{"compound": "Mg3RuPd2Sn3", "space_group": "#189", "system": "(11-20) surface, 2 Sn termination above RuPd2 and, on the other side, Sn termination above 2 Mg", "method": "r2SCAN", "surface energy averaged over both terminations [J m-2]": 1.07, "average isotropic surface stress (positive = tensile) [N/m]": 1.6}
{"compound": "ZnCr2SnO6", "space_group": "R3", "system": "(01-15) surface, ending in O over Zn, from the bulk band edges", "method": "HSE06", "E_vac − E_VBM [eV]": 6.9}
{"compound": "BaAlNbO5", "space_group": "#15", "system": "W atom occupying a Nb lattice site (W_Nb)", "method": "r2SCAN with HSE06 band edges", "number of unpaired electrons (q = +1)": 0.00, "number of unpaired electrons (q = 0)": 1, "number of unpaired electrons (q = -1)": 2}
{"compound": "chalcopyrite CuAlSe2", "space_group": "I-42d", "system": "(101) surface, ending in Se over Al, Se and Al and, on the other side, ending in Cu over Se and Cu", "method": "r2SCAN", "surface energy averaged over both terminations [J m-2]": 0.48, "average isotropic surface stress (positive = tensile) [N/m]": 0.0}
{"compound": "KNa2BO3", "space_group": "#59", "system": "N atom occupying an O lattice site (N_O), site 4f at 0.54 0.25 0.66", "method": "r2SCAN with HSE06 band edges", "free-to-bound emission linewidth at 300 K (hole capture in charge state -1) [eV]": 0.74}
{"compound": "Zn3BeO4", "space_group": "#31", "system": "Li atom occupying a Be lattice site (Li_Be)", "method": "r2SCAN with HSE06 band edges", "remark": "further charges may be stable", "number of unpaired electrons (q = 0)": 1, "number of unpaired electrons (q = -1)": 0.00}
{"compound": "Na2HfSi2O7", "space_group": "#2", "system": "Al atom occupying a Si lattice site (Al_Si), site 2i at 0.27 0.85 0.85, in the growth that favours it most", "method": "r2SCAN with HSE06 band edges", "E_form (EF at midgap) [eV]": 0.10}
{"compound": "K6Co2O7", "space_group": "#14", "system": "(10-2) surface, O termination above K, from the bulk band edges", "method": "r2SCAN+U", "electron affinity χ [eV]": 1.9}
{"compound": "witherite (BaCO3)", "space_group": "Pnma", "system": "O vacancy, site 8d at 0.08 0.04 0.82", "method": "r2SCAN with HSE06 band edges", "number of unpaired electrons (q = +2)": 0.00, "number of unpaired electrons (q = +1)": 1, "number of unpaired electrons (q = 0)": 0.00, "number of unpaired electrons (q = -1)": 1}
{"compound": "Ba2V2O7", "space_group": "#12", "system": "(110) surface, O termination above O and Ba, from the bulk band edges", "method": "HSE06", "electron affinity χ [eV]": 1.9}
{"compound": "Mo2O4(P2O7)", "space_group": "#62", "system": "F atom occupying an O lattice site (F_O), site 4c at 0.05 0.25 0.08", "method": "r2SCAN with HSE06 band edges", "number of unpaired electrons (q = +1)": 0.00, "number of unpaired electrons (q = 0)": 1}
{"compound": "monoclinic HfO2", "space_group": "#14", "system": "F-Ti pair (F_i–Ti_Hf)", "method": "r2SCAN", "remark": "Ti_Hf–F_i can rearrange into a lower defect; F_i can rearrange into a lower defect", "binding energy Eb (energy released on pairing) for Ti_Hf× + F_i′ ⇌ (Ti_Hf–F_i)′ [eV]": 0.17, "binding energy Eb (energy released on pairing) for Ti_Hf′ + F_i′ ⇌ (Ti_Hf–F_i)′′ [eV]": 0.01, "binding energy Eb (energy released on pairing) for Ti_Hf′′ + F_i′ ⇌ (Ti_Hf–F_i)′′′ [eV]": -0.11}
{"compound": "Mg5SeS4", "space_group": "#139", "system": "N atom occupying a S lattice site (N_S), site 4e at 0 0 0.3", "method": "r2SCAN with HSE06 band edges", "E_ZPL (electron capture, initial charge 0) [eV]": 2.82, "reorganisation energy λ for electron capture by a centre of charge 0 [eV]": 1.13, "⟨ħω⟩ (e⁻ capture, initial q = 0) [meV]": 34, "lower bound on the HR factor for electron capture at charge 0": 33.1, "classical electron capture barrier ΔEb (initial charge 0) [eV]": 0.64, "vertical emission energy for radiative electron capture by the 0 state [eV]": 1.70}
{"compound": "Na6MgS4", "space_group": "#186", "system": "Na-on-Mg antisite (Na_Mg), in the growth that favours it most", "method": "r2SCAN with HSE06 band edges", "E_form (EF at midgap) [eV]": 0.58}
{"compound": "Sr2SmSbO6", "space_group": "#14", "system": "(10-1) surface, O termination above O and O", "method": "r2SCAN", "surface relaxation Δz of the outer O atoms (relative to the slab center, outward positive) [Å]": -0.37}
{"compound": "Y3In5S12", "space_group": "#11", "system": "(001) surface, S termination above InS", "method": "r2SCAN", "specific surface energy [J m-2]": 0.5}
{"compound": "Cu2GaAlTe4", "space_group": "#121", "system": "(101) surface, a half-occupied layer of Ga termination above Te", "method": "r2SCAN+rVV10", "surface relaxation Δz of the outer Ga atoms (relative to the slab center, outward positive) [Å]": -0.87}
{"compound": "Y5Sb3", "space_group": "P63/mcm", "system": "(0001) surface, ending in Y3Sb3 over 2 Y and, on the other side, ending in 2 Y over Y3Sb3", "method": "r2SCAN+rVV10", "surface energy averaged over both terminations [J m-2]": 1.07, "average isotropic surface stress (positive = tensile) [N/m]": 1.1}
{"compound": "low-temperature monoclinic BaBiO3", "space_group": "#14", "system": "C atom occupying an O lattice site (C_O), site 4e at 0.21 0.73 0.46, in the growth that favours it most", "method": "r2SCAN with HSE06 band edges", "remark": "further charges may be stable", "E_form (EF at midgap) [eV]": 7.21}
{"compound": "Mg2GeSiN4", "space_group": "#31", "system": "Mg-site vacancy (V_Mg)", "method": "r2SCAN with HSE06 band edges", "(-/2-) level relative to the valence band maximum [eV]": 2.08, "(-/2-) level's depth below the conduction band minimum [eV]": 1.88}
{"compound": "InP", "system": "vacancy-Si pair (V_P–Si_In)", "method": "HSE06", "binding energy Eb (energy released on pairing) for Si_In• + V_P•• ⇌ (Si_In–V_P)••• [eV]": -0.60, "binding energy Eb (energy released on pairing) for Si_In• + V_P• ⇌ (Si_In–V_P)•• [eV]": -0.53, "binding energy Eb (energy released on pairing) for Si_In• + V_P× ⇌ (Si_In–V_P)• [eV]": 0.00, "binding energy Eb (energy released on pairing) for Si_In• + V_P′ ⇌ (Si_In–V_P)× [eV]": 0.18}
{"compound": "Cd2ZnTe2Se", "space_group": "Cmc21", "system": "Li on Zn's site", "method": "r2SCAN+rVV10 with HSE06 band edges", "(0/-) level relative to the valence band maximum [eV]": 0.06, "(0/-) level's depth below the conduction band minimum [eV]": 1.69}
{"compound": "Sc2Te3", "space_group": "#11", "system": "(10-2) surface, Te termination above ScTe", "method": "r2SCAN+rVV10", "computed E_gap at the surface [eV]": 0.46}
{"compound": "theta-Al2O3", "system": "vacancy-Mg pair (V_O–Mg_Al)", "method": "HSE06", "remark": "shallow levels aren't counted", "highest stable charge state [e]": 1, "most negative stable charge state [e]": -1}
{"compound": "Mg2B25", "space_group": "P-4n2", "system": "neutral B vacancy, site 2b at 0 0 0.5, B-rich", "method": "r2SCAN", "unrelaxed defect formation energy [eV]": 3.38, "change in total magnetization [μ_B]": -2.8}
{"compound": "CaTa2O(P4O13)(P2O7)", "space_group": "#12", "system": "N atom occupying an O lattice site (N_O), site 8j at 0.09 0.38 0.97", "method": "r2SCAN with HSE06 band edges", "number of unpaired electrons (q = +1)": 2, "number of unpaired electrons (q = 0)": 1, "number of unpaired electrons (q = -1)": 0.00}
{"compound": "Ga2Te3", "space_group": "#9", "system": "(010) surface, GaTe2 termination above Te", "method": "r2SCAN+rVV10", "surface relaxation Δz of the outer Ga atoms (relative to the slab center, outward positive) [Å]": -0.48}
{"compound": "cubic perovskite RbHgF3", "system": "diffusion of interstitial F, ion charge: -1, path: the easiest", "method": "r2SCAN on a learned potential's paths", "Em [eV]": 0.08}
{"compound": "MgMn(CO3)2", "space_group": "#148", "system": "(10-14) surface, O termination above O and MgMnC2O2", "method": "r2SCAN+U", "surface relaxation Δz of the outer O atoms (relative to the slab center, outward positive) [Å]": -0.06}
{"compound": "Nb6RuPd", "space_group": "#200", "system": "(100) surface, a half-occupied layer of Nb termination above Nb2Ru", "method": "r2SCAN", "work function φ [eV]": 4.2}
{"compound": "C16H12CdCl2N4O2", "space_group": "#15", "system": "(10-1) surface, H termination above H (out of CH), a half-occupied layer of C, C (out of CH), H (out of CH), a half-occupied layer of C, C (out of CH), H and C", "method": "r2SCAN+rVV10", "specific surface energy [J m-2]": 0.1}
{"compound": "SrZr0.375Sn0.625O3", "space_group": "I4/mcm", "system": "random alloy", "method": "r2SCAN", "remark": "The cell didn't keep the structure that is given, since the atoms of one kind of site moved 0.33 Å together, so its values are those of a distorted form", "avg. interatomic distance for bonded Zr–O pairs [Å]": 2.09, "avg. interatomic distance for bonded Sn–O pairs [Å]": 2.06}